Task: estimate the r²SCAN-D4/SMD//B3LYP-D4 result for HF2⁻-induced splitting of Si(OH)3-GeH3 (SiGe model cluster) at its Si–Ge bond under aqueous conditions (associative pathway, 3 additional explicit waters, etchant concentration 1 mol/L) (remark: this method missed its lab check).
Answer: Gibbs free energy of the second intermediate (bond cleaved, new group on the central atom) relative to the separated reactants at 25 °C -1.1 kJ/mol